DFT results

Q: What does WC give for Ca4Cl5F3 (Pm, no. 6)?
A: The atomic volume is 18.7 Å^3/atom.

Task: estimate the HSE06 result for PbSnAs2 (lead tin arsenide) (I-42d, no. 122) (using the CdSnAs2 cell parameters).
Answer: calculated band-gap energy 0.00 eV